{"formula": "4H-SiC", "case": "chlorine substituting for carbon (Cl_C), 4H polytype, charge 0, spin 1/2, on the hexagonal site of C, about Cs symmetry, nucleus: C with 4 Si at 1.88 to 1.89 Å, 4.38 Å from the atom with the most spin", "xc": "PBEsol on HSE06 geometries", "¹³C Fermi contact term a [MHz]": 23.4, "axial component b of the carbon-13 hyperfine tensor (A∥ = a + 2b) [MHz]": 1.54, "Voronoi spin population of the atom [electrons]": 0.017}